{"formula": "LaZn2GaAl", "sg": "Imm2", "case": "+1% biaxial strain in the (001) plane, other dimensions held", "xc": "r2SCAN", "mean distance to the nearest neighbour [Å]": 2.682, "shortest distance from Al to its first shell of neighbours [Å]": 2.570, "longest distance from Al to its first shell of neighbours [Å]": 2.623}
{"formula": "trigonal MoO6TaTi", "sg": "P-31c", "case": "+3% strain along [11-20], no Poisson relaxation", "xc": "r2SCAN", "mean distance to the nearest neighbour [Å]": 2.005, "shortest distance from Ta to its first shell of neighbours [Å]": 1.996, "longest distance from Ta to its first shell of neighbours [Å]": 2.011}
{"formula": "tetragonal FGeH5Rb2", "sg": "I4mm", "case": "lattice parameters set to Rb2SiH5F values", "xc": "HSE06", "mean distance to the nearest neighbour [Å]": 1.968, "mean distance from the Ge site to its 6 nearest neighbours [Å]": 1.712}
{"formula": "tetragonal CuGaO3SSr2", "sg": "P4/nmm", "case": "+3.6% [001]/[110] shear strain", "xc": "HSE06", "mean distance to the nearest neighbour [Å]": 2.179, "shortest distance from O to its first shell of neighbours [Å]": 1.874, "longest distance from O to its first shell of neighbours [Å]": 1.974}
{"formula": "rhombohedral Al5As2In3P6", "sg": "R3m", "case": "lattice parameters set to In3Ga5P6As2 values", "xc": "PBEsol", "mean distance to the nearest neighbour [Å]": 2.427, "mean distance from the Al site to its 4 nearest neighbours [Å]": 2.418}
{"formula": "PbZn2O3", "sg": "Immm", "case": "on the lattice of BaZn2O3", "xc": "HSE06", "mean distance to the nearest neighbour [Å]": 2.150, "mean distance from the Pb site to its 8 nearest neighbours [Å]": 2.788}
{"formula": "cubic MoNi7", "sg": "Fm-3m", "case": "-4.5% biaxial strain in (001), no Poisson relaxation", "xc": "r2SCAN", "mean distance to the nearest neighbour [Å]": 2.391, "shortest distance from Mo to its first shell of neighbours [Å]": 2.391, "longest distance from Mo to its first shell of neighbours [Å]": 2.448}
{"formula": "monoclinic F34Fe7Sn7", "sg": "C2/m", "case": "lattice parameters set to Fe7Pb7F34 values", "xc": "HSE06", "mean distance to the nearest neighbour [Å]": 1.996, "mean distance from the Sn site to its first shell of neighbours [Å]": 2.568}